Task: estimate the r²SCAN+rVV10 shifted to the HSE06 gap result for Rb4AsCl in No. 141.
Answer: calculated onset above band gap 0.20 eV, onset of direct absorption at 10 per μm 1.71 eV, direct absorption at 589 nm 22 per μm and efficiency of an ideal solar cell 0.5 μm thick by direct absorption 14.6 %